Calculated properties

NaTl2AlF6 (space group Fm-3m), (110) surface, 11.7 Å film / LDA (remark: doubtful: it includes the strain energy of another functional's geometry) / E_surf 0.48 J/m^2
V₇Sn (space group I4/mmm, No. 139), (100) facet, 6.4 Å film / MACE-MPA-0 (machine-learned potential) / E_surf 2.06 J/m^2